DFT results

compound  method  remark  log10 of the high-pressure-limit rate constant in s⁻¹ at 200 °C  log10 of the high-pressure-limit rate constant in s⁻¹ at 300 °C  log10 of the high-pressure-limit rate constant in s⁻¹ at 400 °C
gas-phase reaction Lu(NEtMe)3 → LuH(NEtMe)2 + MeN=CHMe  transition-state theory on ωB97M(2)//PBE0-D3(BJ)  not checked against measurements; the saddle lies below the separated products  0.6  4.1  6.6